Calculated properties

## RhRu3Y4 (space group P4/mmm), neutral Va_Rh defect, 32-atom cell, chemical potentials of the pure elements
rev-vdW-DF2 results
remark: doubtful: it includes the strain energy of another functional's geometry
formation energy: 1.69 eV

## ordered In0.4Ga0.6P0.2Sb0.8 (space group Cm), neutral Va_In defect (site 1 of 2), 30-atom cell, chemical potentials of the pure elements
DFT (r2SCAN) results
remark: doubtful
formation energy: 1.90 eV